Calculated properties

* antipolar orthorhombic (Pbca) ZrO2 with Sn on 6.25% of the cation sites, clamped to the polar phase's (111) plane at -2% biaxial strain, in its own lowest orientation, one quasi-random Zr30Sn2O64 cell: r2SCAN+rVV10 average effective coordination number of Sn 6.8, mean bond length at Sn sites 2.115 Å, average effective coordination number of Zr 6.8, mean bond length at Zr sites 2.137 Å, average effective coordination number of O 3.4, mean bond length at O sites 2.133 Å